{"formula": "C interstitial near SiO2 on polar-face 4H-SiC", "case": "1.0 Å into the amorphous SiO2 from interface 1, the Si face, (0001), of 4H-SiC against SiO2, bonded to 1 H + 1 O + 1 Si at charge +2, bonded to 1 O + 3 Si at charge -2, Fermi level at the VBM of 4H-SiC, against graphite", "xc": "HISS", "remark": "one site in one model; includes a wider rearrangement of the stack; not checked against measurements", "ΔE_f, charge state -1 [eV]": 7.82}